Gd2GeO5 [Pnma], (100) surface, ending in Ge over O, half a plane of O, half a plane of O and Gd, from the bulk band edges / hybrid DFT (HSE06) / electron affinity: 1.74 eV
Zn3BeS4 [P-43m], (310) surface, ending in Zn (out of Zn2S2) over S, Zn2S (out of Zn2S2), S, Be (out of ZnBe) and S, from the bulk band edges / hybrid DFT (HSE06) / electron affinity: 2.08 eV
lithium lanthanum titanium oxide (Li₂La₂Ti₃O₁₀) [I4/mmm], (101) face, O-terminated, with La beneath, from the bulk band edges / DFT (r2SCAN) / electron affinity: 2.53 eV
PbSnTe2 [R3m], (10-14) surface, ending in Te over Sn, from the bulk band edges / hybrid DFT (HSE06) / electron affinity: 4.49 eV
rubidium uranium oxide (Rb₂U₂O₇) [P2₁/c], (001) face, terminated by a half-occupied layer of O, with O and O beneath, from the bulk band edges / hybrid DFT (HSE06) / electron affinity: 2.38 eV
NiAl2O4 [P4122], (001) surface, ending in half a plane of Al over NiAlO4, from the bulk band edges / hybrid DFT (HSE06) / electron affinity: 1.42 eV
Sr2AlSbO6 [Fm-3m], (100) surface, ending in AlSbO4 over Sr2O2, from the bulk band edges / DFT (r2SCAN) / electron affinity: 2.98 eV
Gd₂O₅Si(201̄) surface [C2/c], O-terminated, with O beneath, from the bulk band edges / DFT (r2SCAN) / electron affinity: 1.60 eV
B₂₄CMg₂(100) surface [P4̄n2], terminated by 2 B, with 2 B and B beneath, from the bulk band edges / DFT (r2SCAN) / electron affinity: 3.03 eV
O₄PRb₃(010) surface [Pnma], Rb-terminated, with O beneath, from the bulk band edges / DFT (r2SCAN) / electron affinity: -0.73 eV
tetragonal inverse spinel Mg₂O₄Sn(100) surface, terminated by Mg (out of Mg₂O₂), with 2 O beneath, from the bulk band edges / DFT (r2SCAN) / electron affinity: 2.43 eV
Sr2ZnBiN [P21/m], (001) surface, ending in Sr over Bi, from the bulk band edges / hybrid DFT (HSE06) / electron affinity: 1.80 eV
ZnAl2Se4 [Fd-3m], (110) surface, ending in half a plane of Se over half a plane of Al, half a plane of Se and ZnAlSe2, from the bulk band edges / hybrid DFT (HSE06) / electron affinity: 4.37 eV
lithium niobium oxide (LiNb₁₃O₃₃) [C2/m], (001) face, terminated by a half-occupied layer of LiO₂, with Nb beneath, from the bulk band edges / DFT (r2SCAN) / electron affinity: 2.74 eV
Sb16Se21S3 [P-1], (001) surface, ending in 3 Se over S and 4 Sb, from the bulk band edges / hybrid DFT (HSE06) / electron affinity: 4.04 eV
antiperovskite Ca₃OSn(100) surface, terminated by a half-occupied layer of Ca₂O, with CaSn beneath, from the bulk band edges / hybrid DFT (HSE06) (remark: The ionisation energy lies outside the usual range, so it may be wrong) / electron affinity: 1.25 eV
pyrite-type MgTe₂(210) surface [Pa3̄], terminated by a half-occupied layer of Mg, with Te beneath, from the bulk band edges / r2SCAN+rVV10 / electron affinity: 4.10 eV
Zr-Au-In compound ZrAuIn [F4̄3m], (311) face, terminated by a half-occupied layer of Au, with Zr beneath, from the bulk band edges / DFT (r2SCAN) / electron affinity: 3.28 eV
lanthanum magnesium zinc selenide (La₂MgZnSe₅) [Cmc2₁], (010) face, Se-terminated, with Mg beneath, from the bulk band edges / DFT (r2SCAN) / electron affinity: 4.18 eV
α-cristobalite SiO2 [P41212], (100) surface, ending in O over Si, from the bulk band edges / DFT (r2SCAN) / electron affinity: 3.03 eV; vs measured: SiO2 (amorphous): electron affinity = 0.9 eV (298 K)
CuInTe2 [I-42d], (110) surface, ending in Te over CuIn, from the bulk band edges / r2SCAN+rVV10 / electron affinity: 4.31 eV
BaS₃Te(100) surface [Pnma], Te-terminated, with 3 S beneath, from the bulk band edges / r2SCAN+rVV10 / electron affinity: 2.83 eV
half-Heusler ScPtSb [F-43m], (100) surface, ending in half a plane of Pt over ScSb, from the bulk band edges / DFT (r2SCAN) / electron affinity: 3.34 eV
BaCoO2 [P3121], (10-10) surface, ending in half a plane of CoO over CoO, from the bulk band edges / hybrid DFT (HSE06) / electron affinity: 1.89 eV